With evGW@r²SCAN, we obtain for HfSe2Br2 [C2/m, #12] (remark: doubtful: the step to a band edge, which was taken from another method's bands, may not hold here) a calculated minimum vertical band gap of 3.182 eV. With r²SCANh, we obtain for ScAlN2 [Pmmm] a calculated minimum vertical band gap of 1.765 eV. With HSE, we obtain for GaS (gallium monosulfide) [Pnnm, #58] a calculated minimum vertical band gap of 2.921 eV. Measurements on GaS (hexagonal, P63/mmc) find a smallest direct gap of 3.05 eV. Calculations on LiYAuGa [F-43m, #216] with HSE yield a calculated minimum vertical band gap of 1.409 eV. With PBE0, we obtain for NbSe2Cl2 [C2/m, #12] a calculated minimum vertical band gap of 2.330 eV. With HISS, we obtain for BaZnO2 (barium zinc oxide) [P3121, #152] a calculated minimum vertical band gap of 4.791 eV. With HSE, we obtain for GaTlF6 [R-3, #148] a calculated minimum vertical band gap of 4.975 eV. With M06-SX, we obtain for NaAgPo [P4/nmm, #129] a calculated minimum vertical band gap of 0.370 eV.